Calculations on a V_Si defect in the near-interface region of SiO2-on-Si0.75Ge0.25(110) with Si0.75Ge0.25 pseudomorphically strained to Si (8.7 Å deep in Si0.75Ge0.25 from interface 1, site coordinated by 3 Ge and 1 Si) with DFT (r2SCAN) (remark: one site in one model; one charge is only metastable; not converged with the cell's size; the same calculation in HSE06 missed its lab check) yield a (+2/+1) charge transition level above the VBM of Si0.75Ge0.25 of -0.44 eV and a (+1/0) charge transition level above the VBM of Si0.75Ge0.25 of -0.28 eV. Calculations on C on Si's site with added H near the interface of pseudomorphic Si0.75Ge0.25 on Si(001) (Si side of interface 1, d = 3.4 Å) with HISS (remark: one site in one model; the same calculation in HSE06 missed its lab check) yield a (+1/0) charge transition level above the VBM of Si0.75Ge0.25 of 0.05 eV and a (0/-1) charge transition level above the VBM of Si0.75Ge0.25 of 1.09 eV.